Simulation summary

We ran r2SCAN+rVV10 on a surface O atom (bonded to H and 3 Hf; donating an H bond to O; 1.4 Å below the adsorbate-free surface's top heavy atom) beside reacted hexafluoroacetylacetone (enol) (split into C5HF6O2 (on Hf) and H (on O)) on hydroxyl-terminated monoclinic HfO2 (-111) (terminal OH: 2.3 nm⁻², bridging OH: 2.3 nm⁻², H2O: 2.3 nm⁻²) (areal coverage of 0.76 per square nanometer) (remark: other products may be lower) and found that its bond length O-H is 1.00 Å, its shortest bond length O-Hf is 2.14 Å, its longest bond length O-Hf is 2.36 Å and its hydrogen-bond length from H to its acceptor (donated to O) is 1.56 Å.